Calculated properties

At the r2SCAN meta-GGA level, tetragonal MgRuBi (space group #139) shows a L* of 75, an a* of 1, a colour coordinate b* of 6 and a CIE 1976 a,b chroma of 6. At the r2SCAN meta-GGA level, tetragonal Y4ScRh5 (space group #123) shows a L* of 72, an a* of 4, a colour coordinate b* of 17 and a CIE 1976 a,b chroma of 17. At the r2SCAN meta-GGA level, orthorhombic SrPtCd (space group #62) shows a L* of 75, an a* of 4, a colour coordinate b* of -1 and a CIE 1976 a,b chroma of 4. According to r2SCAN meta-GGA, tetragonal Ba2Ga3Al4Sn (space group #115) has a L* of 82, an a* of -1, a colour coordinate b* of -2 and a CIE 1976 a,b chroma of 2. At the r2SCAN meta-GGA level, Hf3NiIr2Ga2Al (space group Amm2) shows a L* of 75, an a* of 5, a colour coordinate b* of 0.00 and a CIE 1976 a,b chroma of 5. At the r2SCAN meta-GGA level, hexagonal NiAl6Si2 (space group #189) shows a L* of 86, an a* of 0.00, a colour coordinate b* of -3 and a CIE 1976 a,b chroma of 3. At the r2SCAN meta-GGA level, Ba3Au2Zn2 (space group Immm) shows a L* of 83, an a* of 1, a colour coordinate b* of 4 and a CIE 1976 a,b chroma of 4. At the r2SCAN meta-GGA level, hexagonal YRhAl (space group #189) shows a L* of 74, an a* of 6, a colour coordinate b* of -9 and a CIE 1976 a,b chroma of 11. According to r2SCAN meta-GGA, tetragonal CaNiIrGa2 (space group #119) has a L* of 80, an a* of -3, a colour coordinate b* of 9 and a CIE 1976 a,b chroma of 9. According to r2SCAN meta-GGA, rhombohedral GaAl2Ge (space group #160) has a L* of 85, an a* of 5, a colour coordinate b* of 2 and a CIE 1976 a,b chroma of 5. According to r2SCAN meta-GGA, Ir3Ga (space group I4/mmm) has a L* of 83, an a* of -1, a colour coordinate b* of 2 and a CIE 1976 a,b chroma of 2. At the r2SCAN meta-GGA level, tetragonal LaPtGe (space group #109) shows a L* of 69, an a* of 10, a colour coordinate b* of 3 and a CIE 1976 a,b chroma of 10. At the r2SCAN meta-GGA level, Sc4BSe3 (space group Cmmm) shows a L* of 62, an a* of 5, a colour coordinate b* of 2 and a CIE 1976 a,b chroma of 6. According to r2SCAN meta-GGA, tetragonal IrAsO4 (space group #109) has a L* of 53, an a* of 0.00, a colour coordinate b* of -2 and a CIE 1976 a,b chroma of 2. At the r²SCAN+rVV10 level, Sr3Rh2Bi4 (space group C2/m) shows a L* of 74, an a* of 1, a colour coordinate b* of 6 and a CIE 1976 a,b chroma of 6. At the r2SCAN meta-GGA level, tetragonal PtAgAuZn (space group #99) shows a L* of 85, an a* of 1, a colour coordinate b* of 9 and a CIE 1976 a,b chroma of 9. At the r2SCAN meta-GGA level, orthorhombic La2RhAl (space group #38) shows a L* of 83, an a* of -1, a colour coordinate b* of 7 and a CIE 1976 a,b chroma of 7. According to r2SCAN meta-GGA, orthorhombic Au3In2Sb (space group #63) has a L* of 90, an a* of -1, a colour coordinate b* of 3 and a CIE 1976 a,b chroma of 3. At the r2SCAN meta-GGA level, trigonal LiNpCu2P2 (space group #164) shows a L* of 71, an a* of 0.00, a colour coordinate b* of 1 and a CIE 1976 a,b chroma of 1. According to r2SCAN meta-GGA, cubic MgPd2Al (space group #225) has a L* of 83, an a* of 4, a colour coordinate b* of 30 and a CIE 1976 a,b chroma of 31. At the r2SCAN meta-GGA level, Y3ScSe4 (space group Cmmm) shows a L* of 78, an a* of 4, a colour coordinate b* of 49 and a CIE 1976 a,b chroma of 49. At the r²SCAN+rVV10 level, tetragonal VRuBi (space group #129) shows a L* of 80, an a* of -1, a colour coordinate b* of -2 and a CIE 1976 a,b chroma of 2. At the r2SCAN meta-GGA level, Co2HfGa (space group P4/mmm) shows a L* of 74, an a* of 0.00, a colour coordinate b* of -3 and a CIE 1976 a,b chroma of 3. At the r2SCAN meta-GGA level, Nb4BTe5 (space group C2/m) shows a L* of 70, an a* of 0.00, a colour coordinate b* of 0.00 and a CIE 1976 a,b chroma of 0.00.